compound  case  method  remark  formation energy at the most stable site (charge +1) [eV]  formation energy at the most stable site (charge -1, counting only the hydride at -1) [eV]
H interstitial defect in a low-density amorphous InGaZnO<sub>4</sub> network (5.53 g cm⁻³)  sample #5 (168 atoms), Fermi level at the CBM, relative to ½H<sub>2</sub>  HSE06 (relaxed in HSE06)  a learned potential made the glass; not checked against measurements  -1.24  0.03